Computed values

Task: estimate the r2SCAN result for rhombohedral C3Nb3Ta (space group R3m, No. 160) (+1.5% (0001) biaxial strain).
Answer: density of states within about 0.2 eV of the Fermi level 0.307 states/eV per atom, energy relative to the unstrained cell 9.597 meV/atom and mean in-plane stress, positive in tension 7.978 GPa

Task: estimate the PBE result for rhombohedral Co3Li2O8V (space group R3m, No. 160) (remark: doubtful).
Answer: hole mass (harmonic mean over directions) 5.225 m_e

Task: estimate the PBE result for rock-salt MgS (space group Fm-3m, No. 225) (P = 10 GPa).
Answer: lattice constant a 5.040 Å, density 2.925 g/cm³, mean distance to the nearest neighbour 2.520 Å, shortest distance from Mg to its first shell of neighbours 2.520 Å, longest distance from Mg to its first shell of neighbours 2.520 Å and change in volume -10.18 %
Measurements on MgS (cubic, Fm-3m) at ambient pressure find a = 5.2 Å (298 K) and a density of 2.68 g/cm³ (298 K).

Task: estimate the r2SCAN result for cubic O3PbTi (input space group Pmmm, No. 47).
Answer: energy relative to the P4mm structure 30.97 meV/atom